| crystal | functional | remark | dissociation energy (T = 0 K) [eV] |
|---|---|---|---|
| gas-phase dissociation CoCp(CO)(N2)⁻ → CoCp(N2)⁻ + CO | ωB97M-V//ωB97X-D3(BJ) | not checked against measurements; the double hybrid and the other functionals disagree; spin-contaminated; the ion is at best metastable | 1.22 |